| Formula | Symmetry | Method | Remark | Result |
|---|---|---|---|---|
| LaAlTeO6 | P312 | r²SCAN | - | heat of formation -2.59 eV per atom |
| Cu2Co3Th | P6/mmm | r²SCAN | the magnetic order is undecided | largest site-resolved magnetic moment 1.57 Bohr magnetons; saturation magnetic polarisation J_s 0.47 T; abs(P(E_F)) 38 %; ferromagnetic stabilization energy relative to the lowest competing magnetic order 0.0 meV per magnetic atom |
| CrRbCl3 | C2/m | r²SCAN | - | heat of formation -1.78 eV per atom |
| BeNaP | P6_3/mmc | DD-RSH-CAM | - | calculated difference between the lowest direct and fundamental band gaps (E_dir − E_g) in DD-RSH-CAM 0.38 eV |
| PtBr4 | I41/a | r2SCAN+rVV10 | - | volume 28.4 Å³/atom |
| Ca2Os3B5 | C2 | PBE | - | mass density 8.28 g cm⁻³; energy above the convex hull of competing phases -115 meV/atom; energy of cohesion 6.39 eV per atom; DOS at the Fermi level 0.35 per eV per atom |
| CdHgB4O8 | P-4 | HSE06 | - | calculated direct band gap 4.86 eV |
| CuKF5 | P-1 | r²SCAN | - | magnetization M 0.00 μ_B/atom |